According to PBEsol, the band of the antisymmetric C-H stretch of CH3 bonded to C (2 modes per cell) at the reacting site after the step Si-H* + Hf(NEtMe)4 → Si-NEtMe* + HfH(NEtMe)3 on Si(100)-(2×1)-H phase with all dimers doubly occupied as H–Si–Si–H (1.2 nm² cell) (remark: not checked against measurements; the product may have lower forms; rough, from few k-points) has an infrared intensity (per cell, summed over both in-plane directions) of 40 km/mol.
At the rev-vdW-DF2 level, the band of the Si-O stretch of OH bonded to Si (mixed with the bend of CH bonded to two C and Hf; motion of the slab's own bonds; the lower in wavenumber of 2 such; 2 modes per cell) at the reacting site after the step O-H* + HfCp(NMe2)3 → O-Hf(C5H5)(NMe2)2* + HNMe2 on α-cristobalite SiO2(101) with 4.9 single silanols per nm² (1.6 nm² cell) (remark: not checked against measurements; the product may have lower forms) shows an infrared intensity (per cell, field normal to the surface) of 54 km/mol.